an O vacancy with added N near the interface of amorphous Al2O3 on bixbyite In2O3(001), 2.4 Å into the bixbyite In2O3 from interface 1 / TASK (remark: one site in one model; a metastable level in HSE06; includes a wider rearrangement of the stack; the same calculation in HSE06 missed its lab check) / thermodynamic charge transition level ε(+2/+1) above the valence-band maximum of bixbyite In2O3: 0.92 eV